NiTa2F12 (P-1), sheet, 2 layers; PBEsol+DMFT; maximum PM-phase persistent d-shell moment: 1.927 Bohr magnetons; max. instantaneous d moment: 1.946 Bohr magnetons